First-principles data

[HSE06] Ag2Ga2TeSe3 in C2, on the lattice of Ag2Al2TeSe3: mean distance to the nearest neighbour = 2.505 Å, mean distance from the Ga site to its 4 nearest neighbours = 2.473 Å
[GGA-PBEsol] Cs4PdPtH4 in #65: volume = 25.2 Å³ per atom
[rVV10] Zr4S5Se3 in Pm: hole mass (harmonic mean over directions) = 0.420 m_e, shear modulus (Hill average) = 22.92 GPa, Young's modulus (Hill average) = 56.86 GPa, Poisson's ratio (Hill average) = 0.241
[PET-OMat-S (machine-learned potential)] Sr4GeTeI2 in #10: volume = 39.6 Å³ per atom
[HSE06] Cs2Li4AsSb in #25: lattice constant a = 4.640 Å, lattice constant b = 7.324 Å, lattice constant c = 6.911 Å, density = 3.466 g/cm³, mean distance to the nearest neighbour = 2.857 Å
[r²SCAN] Pb2CGe in P3m1: density of states within about 0.4 eV of the Fermi level = 0.273 states/eV per atom
[BEEF-vdW] Mg2HgZnSe4 in P-4m2: volume = 27.5 Å³ per atom
[r²SCAN+D3(BJ)] Sr2H4SeS3 in Cm, -3% uniaxial strain along [001]: energy relative to the unstrained cell = 1.184 meV/atom, uniaxial stress, positive in tension = -0.521 GPa